Computed values

Within r2SCAN ΔSCF on r2SCAN+rVV10 geometries, a Cl atom (in Cl2Zr; bonded to Zr; accepting an H bond from O) of the adsorbed product of the step O-H* + O-ZrCl3* → (O)2ZrCl2* + HCl (earlier: ZrCl4 binds at O-H and loses Cl as HCl) on (0001)-oriented α-Al2O3 with its surface hydroxylated to 15.3 bridging OH per nm² (coverage 0.73 per nm²) (remark: not checked against measurements; the product may have lower forms) is found to have a core-level Cl 2p3/2 binding-energy shift (relative to Cl bonded to Zr in gaseous ZrCl4) of -3.32 eV, an initial-state part of the Cl 2p3/2 shift (relative to Cl bonded to Zr in gaseous ZrCl4) of -2.56 eV and a final-state (screening) part of the Cl 2p3/2 shift (relative to Cl bonded to Zr in gaseous ZrCl4) of -0.76 eV. Within transition-state theory on r2SCAN-D4//PBE0-D3(BJ), the gas-phase reaction TiI4 + NH3 → TiI3(NH2) + HI (remark: not checked against measurements; the saddle lies below the separated products; the barrier from the reactants' complex may be much higher) is found to have a log10 of the rate per molecule in s⁻¹ under 100 Pa of the co-reactant (200 °C) of -2.1, a log10 of the rate per molecule in s⁻¹ under 100 Pa of the co-reactant (300 °C) of -1.0 and a log10 of the rate per molecule in s⁻¹ under 100 Pa of the co-reactant (400 °C) of -0.3. the elementary step SiHCl3* + * → SiHCl2* + Cl* on tetragonal WSi2(112) with Si termination was studied in rev-vdW-DF2, where its Si-Cl distance in the transition state (breaking bond) equals 2.20 Å, its magnitude of the transition state's imaginary frequency (rigid slab) equals 58 cm-1, its net Bader charge on the adsorbate in the transition state equals -0.36 e and its zero-point correction to the forward barrier equals -0.03 eV. Within HSE06 on r2SCAN geometries, SnO2:Mo (P42/mnm, 6.25% of the Sn sublattice, [Mo] = 1.7×10²¹ cm⁻³) (periodic array of neutral dopants, at the undoped r2SCAN lattice, no spin-orbit coupling) (remark: not checked against measurements; other states lie between the host-like edges) is found to have a calculated gap between the doped cell's filled and empty bands (at the sampled k-points) of 0.850 eV. Ru_i migration in V2AlC (#194) was studied in r2SCAN meta-GGA, where its magnetic moment of Ru (at the transition state) equals 0.0 μB, its relaxation volume (at the transition state) equals 17.9 Å³, its shortest Ru-Al distance (at the transition state) equals 2.18 Å and its shortest Ru-V distance (at the transition state) equals 2.55 Å. Si migration by the interstitial mechanism in Zr (P63/mmc) was studied in optB86b-vdW on r2SCAN geometries (remark: not checked against measurements; activation energies built on it missed their lab check), where its migration barrier (within the (001) plane) equals 0.48 eV and its migration barrier (in all three dimensions) equals 0.71 eV. vacancy-compensated Ga-doped ZrO2 (monoclinic, P21/c) with 6.25% Ga on cation sites and 1.56% vacancies on O sites (clamped to the polar phase's (001) plane at +3% biaxial strain, in its own lowest orientation, one quasi-random Zr30Ga2O63 cell) was studied in r2SCAN+rVV10 (remark: not checked against measurements), where its shortest edge of the pseudocubic cell equals 5.105 Å, its middle edge of the pseudocubic cell equals 5.202 Å and its longest edge of the pseudocubic cell equals 5.419 Å. An O atom (bonded to 4 In; 2.49 Å from the defect) at an O vacancy holding two H (charge 0; as two H on metals; the missing O was bonded to 4 In; nearest metals In at 2.1 Å, In at 2.2 Å, In at 2.2 Å, In at 2.3 Å and Zn at 3.5 Å) in amorphous In-Zn oxide (In:Zn = 1:1) was studied in r2SCAN meta-GGA (remark: not checked against measurements; a learned potential made the glass; with the core hole its sign may differ), where its initial-state O 1s binding-energy shift (relative to its element's mean in the defect-free film) equals 0.21 eV and its initial-state O 1s binding-energy shift (relative to the same atom without the defect) equals 0.06 eV.